Calculated properties

| compound | symmetry | system | method | remark | result |
|---|---|---|---|---|---|
| nitrogen incorporated in place of oxygen in an amorphous InGaZnO4 network quenched at 270 kelvin per picosecond | - | where the host O atom was bonded to Ga at 1.87 and 1.92 Å, to In at 2.18 Å and to Zn at 2.22 Å | HISS | a learned potential made the glass; not checked against measurements, and a related check on crystals missed; a single hole may be bound too weakly; one site in one model; may include the glass's own relaxation; includes a lasting rearrangement of the glass | U_eff -0.20 eV |
| WSe2 | - | recoiling W atom, 2H polytype, bonded to 6 Se, 150-atom cell at 0 K, at r2SCAN+rVV10's lattice, kicked along [1 -0.71 -0.29 -0.73], 24° from pointing at a bonded neighbour, on a line that passes 1.0 Å from the Se atom 2.3 Å ahead, one trajectory after a recoil of 27.1 eV | r²SCAN molecular dynamics | - | number of selenium vacancies remaining 0.00; number of tungsten vacancies remaining 0.00; number of displaced atoms remaining (interstitial, off-site or antisite) 2; number of atoms that replaced another atom of the same element 0.00; final distance of the primary recoil atom from its original lattice site 3.4 Å |
| clean TiN(100) surface | - | B atom (in B2H5; bonded to 4 H and B) of the adsorbed product of the step B2H6 → H* + B2H5* (B2H6 dissociates at its B-H bond), at a coverage of 0.86/nm² | PBEsol ΔSCF on r²SCAN+rVV10 geometries | not checked against measurements; the product may have lower forms | B 1s CLS (reference: B bonded to 4 H and B in B2H6 gas, adsorbate-free surface WF added) -4.32 eV |
| bilayer of BiTeBr (Br-Bi-Te from the bottom) on BiTeBr (Te-Bi-Br from the bottom) sliding from AbC AcB to AbC BaC stacking | - | stacking written from the bottom layer up, anion sites capitalized | DFT (LDA) | not checked against measurements; the LDA lacks long-range dispersion | interlayer binding energy 8.45 meV/Å² |
| cristobalite-like germanium diselenide | I-42d | Ir incorporated on the Ge sublattice (Ir_Ge) | DFT-HSE06 | the carriers may be the host's own; a further charge may be stable | q_min (lowest stable charge state) -3 e |
| wurtzite GaN with Gd on 33.3% of the cation sites | - | (0001) film at +2% biaxial strain, one quasi-random Ga32Gd16N48 cell, uniform polarization reversal through the layered hexagonal structure | r²SCAN+rVV10 | not checked against measurements | polarisation switching barrier 281.6 meV per formula unit; energy of the switched state relative to the initial state, with the dopant sites unchanged -0.2 meV per formula unit |
| monoclinic ZrO2 | P21/c | La on Zr's site next to N on O's site, charge +3, spin 1/2, on the O site with 3 Zr at a mean 2.09 Å, about C1 symmetry, nucleus: O with 4 Zr at 2.11 to 2.29 Å, 2.56 Å from the atom with the most spin | r²SCAN on HSE06 geometries | in a test radical the isotropic part was over 25% off the all-electron value | isotropic hyperfine interaction with the oxygen-17 nucleus -10.3 MHz; ¹⁷O anisotropic hfi parameter (A∥ − a)/2 -3.24 MHz |
| HCl-dosed β-Si3N4(10-10) with 4.5 nm⁻² NH2 and 4.5 nm⁻² NH, at HCl coverage 1.5 nm⁻² | - | cell area 1.32 nm² | rev-vdW-DF2//r²SCAN+rVV10 | - | E_vac(modified) − E_vac(unmodified), each relative to the potential deep in the slab 0.86 eV |
| wurtzite aluminum nitride | - | Ca-H pair (Ca_Al–H_i), net spin moment: 1 μB for charge +1, 0 μB for charge 0 | DFT-r2SCAN | such values missed their lab check | effective mode energy in charge state +1, one-dimensional +1/0 configuration coordinate 40 meV; ΔE_rel at q = 0, initial geometry q = +1 0.70 eV; Huang–Rhys factor for lattice relaxation after the charge-state change +1 → 0, evaluated in charge state 0 12; effective mode energy in charge state 0, one-dimensional +1/0 configuration coordinate 48 meV; emission FWHM at 0 K for electron capture in charge state +1 0.53 eV |
| Ti-atom interstitial in amorphous SiCN:H film material with hydrogen concentration of 21 at.% | - | q = 0, average of the lowest-energy sites of the cells | r²SCAN+rVV10 on r²SCAN geometries | not checked against measurements; the glass is a bond-switching model; the guest binds to a flaw of the glass in some cells | dissolution energy relative to bulk Ti -2.61 eV; solution energy relative to an isolated Ti atom -7.49 eV |
| a (110) superlattice of perovskite BaTiO3 and BaZrO3 | - | 2 and 2 cation planes in turn, stress-free | HSE06 on r²SCAN+rVV10 geometries | not checked against measurements | total energy minus the combined energy of 0.5 BaTiO3 and 0.5 BaZrO3, each in the perovskite structure 14.0 meV per formula unit |
| a-GaZnO (Ga:Zn = 1:5) | - | O atom (neighbours Ga at 1.88 Å (which has 4 O), Zn at 1.95 Å (4 O), Zn at 1.99 Å (4 O), Zn at 2.01 Å (5 O)), melt-quench model no. 3, without defects, 1 eV smearing, energy calibration from the experimental ZnO peak position | r²SCAN with a full core hole | such values missed their lab check; a learned potential made the glass | O K-edge absorption threshold (taken at a cross-section of 0.25 Mb) 532.59 eV; center of gravity of the O K-edge absorption from 528 to 548 eV 539.12 eV; oxygen K-edge absorption peak energy (1st of 3 peaks) 534.5 eV; E_peak (O K-edge XAS, 2nd of 3 peaks) 538.0 eV; hν at O K-edge XAS peak 3 of 3 544.7 eV |
| cubic Ir (iridium) | Fm-3m | unsupported (100) film with a thickness of 5.01 nm, made, 26-atomic-layer film with current flowing along [001] at 300 K | RPBE on rescaled r²SCAN geometries | not checked against measurements | ballistic conductance per unit width 111 G₀/nm; ballistic conductance per unit cross-sectional area 1.70 ×10¹⁵ S/m²; ballistic conductance per unit area normalised by its bulk value 0.844; σ/σ_bulk (same constant τ) 0.715 |
| loss of one H atom from adsorbed OC(O)CHC(O)O to the Pt(111) surface, leaving OC(O)CC(O)O* and H* | - | - | rev-vdW-DF2 | this method missed its lab check | energy barrier for the surface reaction from the adsorbed initial state 0.79 eV |
| aqueous conversion of [Ge(C6H4O2)(H2O)] (trigonal pyramidal, singlet, ligand bound by 2 phenolic O) to [Ge(C6H4O2)] (bent, singlet, ligand bound by 2 phenolic O) | - | balanced by liquid water; ligand, in any protonation state: catecholate | r²SCAN-D4/SMD//B3LYP-D4 with no outer waters | not checked against measurements | standard ΔG at 25 °C 10.6 kJ mol⁻¹ |
| amorphous In-Ga-Zn oxide (In:Ga:Zn = 10:1:1) | - | O atom (bonded to 2 In and 1 Ga; 2.02 Å from the defect) at interstitial H (charge -1; as a hydroxyl; nearest metals Ga at 2.7 Å, Zn at 2.7 Å, In at 2.8 Å, In at 3.0 Å and In at 3.2 Å) | HSE06 on r²SCAN geometries | such values missed their lab check; a learned potential made the glass; it may ionize in a larger cell; metals trap two of the electrons, and in HSE06 such forms are almost never as stable as charge +1; includes a lasting rearrangement of the glass | C_Q (e²qQ/h) of ¹⁷O 4.19 MHz |
| O vacancy with extra N near the Si(001)/SiO2 interface, model 3 | - | 1.8 Å from interface 1 on the amorphous SiO2 side | DFT-HSE06 | one site in one model; its depth differs with its charge | total spin moment in charge state -1 0.00 μB; minimum bond length at the N atom (N–Si bond), charge state -1 1.721 Å; IAO partial charge on N (charge state -1) -1.08 e |
| hydroxylated hexagonal La2O3(0001) (10.0 OH/nm²) | - | surface O atom (bonded to 3 La, and to Al of the adsorbate; 0.7 Å below the adsorbate-free surface's top heavy atom) beside the adsorbed product of the step O-H* + AlMe2Cl → O-AlMeCl* + CH4, at a coverage of 0.83/nm² | PBEsol ΔSCF on r²SCAN+rVV10 geometries | its lab check passed, but had no case like this; one of several forms of this termination; the surface is metastable, as it has a lower form; the product may have lower forms; a little less sure, as it converged slowly | binding energy Eb of the oxygen 1s level with respect to the vacuum level of the surface without adsorbates (calibrated to one measured line) 533.06 eV |
| amorphous In-Ga-Zn oxide (In:Ga:Zn = 4:1:1) | - | O atom (neighbours In at 2.10 Å (which has 4 O), In at 2.11 Å (5 O), In at 2.11 Å (5 O); 2.68 Å from the defect) at an O vacancy holding one H (charge -1; as H on metal; the missing O was bonded to 4 In; nearest metals In at 1.8 Å, In at 2.1 Å, In at 2.5 Å, In at 2.5 Å and Ga at 3.4 Å) | DFT-r2SCAN | not checked against measurements; a learned potential made the glass; it may ionize in a larger cell; metals trap two of the electrons, and in HSE06 such forms are almost never as stable as charge +1; without the cell's charged background, about 0.2 eV higher per unit of positive charge; with the core hole its sign may differ | ΔEB(O 1s, initial state) with respect to the pristine-film O average -0.29 eV; O 1s BE shift (initial state only, same atom, defective minus pristine) 0.40 eV |
| Ni6 cluster adsorbed on clean RuO2(110) | - | no reaction with the surface | RPBE | the same calculation in r2SCAN+rVV10 missed its lab check; rests on an intact structure that is metastable against reacting with the surface; the slab's magnetism may be an artefact | ΔE(upright or heaped − flat-lying) -0.22 eV |
| neutral Sn–O bond hydrolysis in Sn(OH)3–OSn(OH)3 (SnO2 cluster model) in water | - | hydrolysis in pure H₂O, 4 explicit waters in addition to the reactants | ωB97M-V/SMD//B3LYP-D4 | this method missed its lab check; includes the metal's uptake of water; the metal may hold too few waters; forms with a further bridge, which can be much lower, were left out | Eel(reactant complex) − Eel(separated reactants) -183.0 kJ mol⁻¹; electronic energy of the transition state relative to the separated reactants (Sn-O breaks and H transfer) -126.4 kJ/mol; ΔEel(separated reactants → product complex) -146.6 kJ mol⁻¹ |
| alpha-alumina | R-3c | Mg-Zr pair (Mg_Al–Zr_Al), charge -1, spin 1/2, about C1 symmetry, nucleus: O with 2 Al at 1.78 to 1.89 Å, 1 Mg at 1.98 Å and 1 Zr at 2.15 Å, 2.15 Å from the atom with the most spin | DFT-HSE06 | - | ¹⁷O principal hyperfine coupling constant (smallest in magnitude) -1.82 MHz; oxygen-17 hyperfine interaction tensor eigenvalue with the middle absolute value -1.86 MHz; ¹⁷O principal hyperfine coupling constant (largest in magnitude) -12.2 MHz; core-polarization contribution to the ¹⁷O isotropic hyperfine coupling constant 1.43 MHz |
| 4H-SiC | P63mc | Ti on Si's site next to interstitial O, 4H polytype, charge -1, spin 1/2, on the quasi-cubic site of Si, about Cs symmetry, nucleus: Si with 4 C at 1.84 to 1.91 Å, 2.97 Å from the atom with the most spin, mean of 2 alike | DFT-HSE06 | this charge is never the stable one; sensitive to the k-mesh; rough, as it's sensitive to the k-mesh; the isotropic part lacks core polarization | A_iso(²⁹Si) -7.33 MHz; ²⁹Si dipolar hyperfine coupling T (A∥ = a_iso + 2T) -1.92 MHz |
| cubic Si (silicon) | Fd-3m | (111) cleavage through a layer of substitutional Ge on Si sites, 7.8 Ge atoms/nm² (1 per primitive in-plane cell), charge-neutral supercell, cleaved between atomic layers 2.36 Å apart | PBEsol on rescaled r²SCAN geometries | not checked against measurements | relaxed ΔW_sep per Ge atom (bulk-to-surface E_seg, negative if embrittling) -0.17 eV; relative change in relaxed W_sep vs. the pure crystal -6.6 %; relaxed work of separation W_sep (both surfaces combined) 3.04 J m⁻² |